Computed values

Crystal & Case & Theory & Remark & Result \\
\hline
bare (110)-oriented tantalum surface & ordered monolayer of the thiol C11H24OS (R-SH → RS* + ½ H2, R = 11-hydroxyundecyl), molecular coverage 4.35 nm⁻², 1 per periodic cell & rev-vdW-DF2 & not checked against measurements & average reaction energy per adsorbate (uncoated surface and gas as reference, negative = favourable) -3.66 eV; area-normalized reaction energy with respect to the uncoated substrate and the vapor (negative values favorable) -15.9 eV/nm²; substrate work function before coating 4.98 eV \\
bare tetragonal SrTiO3(001), SrO-ended & ordered monolayer of the sulfonic acid C12H26O3S (R-SO3H → RSO3* + H*, R = dodecyl, H* on a surface anion), molecular coverage 4.95 nm⁻², 3 per periodic cell & rev-vdW-DF2 & not checked against measurements & average reaction energy per adsorbate (uncoated surface and gas as reference, negative = favourable) -3.40 eV; area-normalized reaction energy with respect to the uncoated substrate and the vapor (negative values favorable) -16.8 eV/nm² \\
bare MgO(100) & ordered monolayer of the alcohol C12H26O (R-OH → RO* + H*, R = dodecyl, H* on a surface anion), 3.25 molecules per nm², 2 per cell & BEEF-vdW on rev-vdW-DF2 geometries & not checked against measurements; protons moved, so the layer isn't quite the equation's product & average reaction energy per adsorbate (uncoated surface and gas as reference, negative = favourable) -1.26 eV \\
bare RuAl(110) & ordered monolayer of the phosphonic acid C12H11O3P (R-PO(OH)2 → RPO3H* + ½ H2, R = biphenyl-4-yl), 3.19 molecules per nm², 2 per cell & rev-vdW-DF2 & not checked against measurements; r2SCAN+rVV10's magnetism here may be an artefact & average reaction energy per adsorbate (uncoated surface and gas as reference, negative = favourable) -2.57 eV; area-normalized reaction energy with respect to the uncoated substrate and the vapor (negative values favorable) -8.2 eV/nm²; substrate work function before coating 4.95 eV \\
bare rutile TiO2(110) & ordered monolayer of the sulfonic acid C4H10O3S (R-SO3H → RSO3* + H*, R = butyl, H* on a surface anion), 2.61 molecules per nm², 1 per cell & r2SCAN+rVV10 on rev-vdW-DF2 geometries & not checked against measurements; sensitive to the slab's thickness & average reaction energy per adsorbate (uncoated surface and gas as reference, negative = favourable) -2.78 eV \\
hydroxylated wurtzite ZnO(0001), with 5.6 bridging OH per nm² & ordered monolayer of the aminosilane C22H49NSi (O-H* + R-SiMe2(NMe2) → O-SiMe2R* + HNMe2, R = octadecyl), molecular coverage 2.77 nm⁻², 1 per periodic cell & BEEF-vdW on rev-vdW-DF2 geometries & not checked against measurements; the polar slab has an unscreened field & average reaction energy per adsorbate (uncoated surface and gas as reference, negative = favourable) -1.82 eV \\